At the HSE06//r2SCAN+rVV10 level, a single Si adatom on α-quartz SiO2(0001) with 9.7 geminal silanols per nm² (remark: the same calculation in r2SCAN+rVV10 missed its lab check on barriers; the adatom is only metastable, as it can react with the surface) shows a hopping diffusion barrier in the easiest direction of 0.553 eV.
According to DD-PBE0 on r2SCAN+rVV10 geometries, a BaTiO3-based perovskite alloy with 2 Ca on the Ba sublattice and 2 Hf on the Ti sublattice per 8 formula units (one SQS supercell relaxed to zero stress, Cm symmetry) (remark: not checked against measurements) has a computed band gap of 4.1 eV.
According to ωB97M-V/SMD//B3LYP-D4, the acid hydrolysis of the Si-O bond in Si(OH)3-OH by aqueous H3O⁺ (microsolvated by 6 extra waters, 1 mol/L etchant, associative route) (remark: this method missed its lab check; probably too high, as the hydronium must stay beside the bond) has an electronic energy of the product complex relative to the separated reactants of -50.8 kJ/mol.
According to rev-vdW-DF2//r2SCAN+rVV10, the reaction AlCl3* → Al vacancy + AlCl3(g) at a top Al atom (originally bonded to 6 F) on (01-12) surface of α-AlF3 at its hexacoordinate site (1.92 nm² surface cell) (remark: not checked against measurements; a state may be metastable) has a desorption energy of the etch product of 3.16 eV.
At the HSE06-D3(BJ) on r2SCAN+rVV10 geometries level, a bilayer of PtSSe (S-Pt-Se from the bottom) on GaS in AbbA AbC stacking (stacking notation starts at the bottom, capitals mark anions, common in-plane lattice imposed on the layers) (remark: not checked against measurements; sensitive to the layer spacing, which this method didn't relax) shows an energy relative to AbbA BcA stacking of 131.73 meV per unit cell.
According to r2SCAN+rVV10, GaN:Mg,Ta (8.33 and 4.17 cat%, respectively), layered hexagonal structure with the layers fixed flat (fully relaxed, single Ga42Mg4Ta2N48 SQS) (remark: not checked against measurements) has a lattice constant a of 3.335 Å and a lattice constant c of 4.659 Å.
At the DFT-r2SCAN level, Si at the coincidence boundary between Ru (0001) and TiN (001) (areal solute density 1/1.01 nm⁻², commensurate 16:11 surface cells, θ = 4.3°, ε(TiN) = 3.1%, -0.2%) (remark: not checked against measurements; an idealized interface, with no sites tried inside the TiN) shows a free-surface segregation energy from a substitutional site in bulk Ru (negative if bound) (solute on the Ru fracture surface) of -1.24 eV.
According to DFT-HSE06, the point defect Mn_Al in alpha-alumina [R-3c, rhombohedral] (charge 0, spin 2, about C1 symmetry, nucleus: O with 3 Al at 1.88 to 2.01 Å and 1 Mn at 1.95 Å, 1.95 Å from the atom with the most spin) has a principal ¹⁷O hyperfine value (smallest in size) of 0.24 MHz, a principal ¹⁷O hyperfine value (middle in size) of -0.82 MHz, a principal ¹⁷O hyperfine value (largest in size) of 4.94 MHz and a core-polarization part of the isotropic ¹⁷O hyperfine coupling of -0.97 MHz.
At the HSE06 on r2SCAN geometries level, an O atom (bonded to 1 In and 2 Ga; 2.80 Å from the defect) at an O vacancy holding two H (charge 0; as two H on metals; the missing O was bonded to 3 Ga; nearest metals Ga at 1.9 Å, Ga at 2.3 Å, Ga at 2.4 Å, Ga at 2.9 Å and Ga at 3.0 Å) in amorphous In-Ga oxide (In:Ga = 1:2) (remark: such values missed their lab check; a learned potential made the glass) shows a quadrupole coupling C_Q of ¹⁷O of 5.51 MHz.
At the DFT-r2SCAN level, an extra Al atom in amorphous W36Si14N50 (relaxed from the largest voids, mean over sites) (remark: not checked against measurements; a learned potential made the glass; the glass settled further at some sites; an estimate, as the glass settled further at some sites) shows a solution energy (against bulk Al) of -1.12 eV.
According to DD-r2SCAN, the (N_C–P_C) defect complex in 4H-silicon carbide (charge-state-specific ground-state geometry) (remark: the pair may not be bound; not checked against measurements) has a lowest principal value of the elastic dipole (positive if it expands the crystal) (charge +2, Fermi level at the valence band top) of 6.9 eV, a middle principal value of the elastic dipole (positive if it expands the crystal) (charge +2, Fermi level at the valence band top) of 16.3 eV and a highest principal value of the elastic dipole (positive if it expands the crystal) (charge +2, Fermi level at the valence band top) of 16.3 eV.
According to LAK on r2SCAN geometries, a Zn atom (bonded to 4 O; to 5 O without the defect; 3.47 Å from the defect) at interstitial H (charge -1; as a hydroxyl; nearest metals Zn at 2.2 Å, Zn at 2.2 Å, Zn at 2.6 Å, In at 2.7 Å and In at 2.9 Å) in a-InZnO (In:Zn = 1:2) (remark: such values missed their lab check; a learned potential made the glass; it may ionize in a larger cell; metals trap two of the electrons, and in HSE06 such forms are almost never as stable as charge +1) has a quadrupole coupling C_Q of ⁶⁷Zn of 15.4 MHz.